When a chlorine interstitial defect in hafnium in P6$_3$/mmc, no. 194 (in equilibrium with HCl and H$_2$ at 1 bar each, compound phases excluded) is calculated with RPBE on rescaled r2SCAN geometries (remark: not checked against measurements), the log10 of the solubility in Cl atoms per host atom (100 °C) is -17.1, the log10 of the solubility in Cl atoms per host atom (400 °C) is -11.9 and the log10 of the solubility in Cl atoms per host atom (800 °C) is -9.4.